Computed values

(100) surface of β-ZrF₄, reaction ZrBr2* + F* + SiBr4(g) → ZrBr3* + SiFBr3(g) at a top Zr atom (originally bonded to 6 F), 1.54 nm² surface cell by ωB97M-V//r2SCAN+rVV10 (remark: not checked against measurements; a state may be metastable) => reaction energy of ligand uptake 0.10 eV
α-Al₂O₃(0001) slab with a fluorinated surface holding 10.2 F per nm², reaction Al(NMe2)2* + F* + Ga(NMe2)3(g) → Al(NMe2)3* + GaF(NMe2)2(g) at a top Al atom (originally bonded to 3 F and 3 O), on a reconstructed surface, cell area 1.37 nm² by r2SCAN+rVV10 (remark: not checked against measurements; a state may be metastable; the starting site has a lower form; the surface has many rebuilt forms, and lower ones may exist) => reaction energy of ligand uptake 0.65 eV
(-111) surface of β-ZrF₄, reaction Zr* + F* + HCl(g) → ZrCl* + HF(g) at a top Zr atom (originally bonded to 6 F), 1.80 nm² surface cell by r2SCAN+rVV10 (remark: not checked against measurements) => reaction energy of ligand uptake 0.27 eV
α-AlF3(01-12) at its fivefold site, reaction Al* + F* + HBr(g) → AlBr* + HF(g) at a top Al atom (originally bonded to 5 F), 1.92 nm² cell by ωB97M-V//r2SCAN+rVV10 (remark: not checked against measurements; a state may be metastable) => reaction energy of ligand uptake 0.99 eV